B dopant at the coincidence-site-lattice interface between Mo(110) and two stacked graphene sheets, one solute atom per 1.12 nm², matched at 16:22 surface cells, rotated by 6.2°, graphene strained by -0.1% and -2.6% | RPBE+D4 (remark: not checked against measurements; an idealized interface, with no sites tried inside the graphene; its dispersion energy is unsure; its electronic state is unsure) | solute binding energy at the most stable site relative to an interstitial site in bulk Mo, negative if bound: -1.64 eV